DFT results

r2SCAN+rVV10 run on SnBaTl₄Te₄ [R3̄m] finished: modulus of rigidity (G) = 16 GPa, modulus of elasticity in tension = 40 GPa
r2SCAN+rVV10 run on SnHgAg₂Se₄ [I222] finished: modulus of rigidity (G) = 13 GPa, modulus of elasticity in tension = 34 GPa
r2SCAN+U run on WCrO₄ [Cmmm] finished: modulus of rigidity (G) = 124 GPa, modulus of elasticity in tension = 318 GPa
GGA-PBE run on In₈PdCe₂ [P4/mmm] finished: modulus of rigidity (G) = 33.5 GPa, modulus of elasticity in tension = 84 GPa